beta-FeB (Pnma, orthorhombic), moments aligned ferromagnetically
functional: DFT-r2SCAN
magnetic moment per atom: 1.0 μB/atom
lab value: FeB (FeB type, Pnma): saturation moment per atom 0.56 μB (bulk magnetic measurements)